{"formula": "the first transition state in the aqueous cleavage of the Si-C bond of SiF3-CH2F (a cluster model of a low-k film, as made or after a plasma) by acid hydrolysis with H3O⁺", "case": "3 further explicit waters, etchant at 1 mol/L, associative path; at this point: Si-O forms and H transfer", "xc": "ωB97M-V/SMD//B3LYP-D4", "Wiberg bond order between the central Si and the leaving C": 0.79, "IAO partial charge of the central Si [e]": 1.97, "IAO charge on the leaving C [e]": -0.38, "Wiberg bond index of the forming Si–O bond": 0.15}
{"formula": "first transition state in the aqueous cleavage of the Si-C bond of SiF3-CH2OH (a cluster model of a low-k film, as made or after a plasma) by acid hydrolysis with H3O⁺", "case": "3 further explicit waters, etchant at 1 mol/L, associative path; at this point: Si-O forms and 2 H transfers", "xc": "ωB97M-V/SMD//B3LYP-D4", "Wiberg bond order between the central Si and the leaving C": 0.74, "IAO partial charge of the central Si [e]": 1.94, "IAO charge on the leaving C [e]": -0.50, "Wiberg bond index of the forming Si–O bond": 0.40}
{"formula": "the first transition state in the aqueous oxidation of the Si-C bond of Si(OSiH3)2(OH)-CH3 (a cluster model of a low-k organosilicate) by H2O2", "case": "3 further explicit waters, etchant at 1 mol/L, multistep oxidation; at this point: Si-O forms and 2 H transfers", "xc": "ωB97M-V/SMD//B3LYP-D4", "Wiberg bond order between the central Si and the leaving C": 0.77, "IAO partial charge of the central Si [e]": 1.76, "IAO charge on the leaving C [e]": -0.92, "Wiberg bond index of the forming Si–O bond": 0.41}
{"formula": "second transition state in the aqueous cleavage of the Si-C bond of Si(OH)3-CH2F (a cluster model of a low-k film, as made or after a plasma) by OH⁻", "case": "3 further explicit waters, etchant at 1 mol/L, associative path; at this point: Si-C breaks and H transfer", "xc": "ωB97M-V/SMD//B3LYP-D4", "Wiberg bond order between the central Si and the leaving C": 0.18, "IAO partial charge of the central Si [e]": 1.88, "IAO charge on the leaving C [e]": -0.54}
{"formula": "second transition state in the aqueous cleavage of the Si-C bond of SiF3-CH2SiH3 (a cluster model of SiC or SiCO) by NH2O⁻", "case": "3 further explicit waters, etchant at 1 mol/L, associative path; at this point: Si-O forms", "xc": "ωB97M-V/SMD//B3LYP-D4", "Wiberg bond order between the central Si and the leaving C": 0.73, "IAO partial charge of the central Si [e]": 1.86, "IAO charge on the leaving C [e]": -1.12, "Wiberg bond index of the forming Si–O bond": 0.15}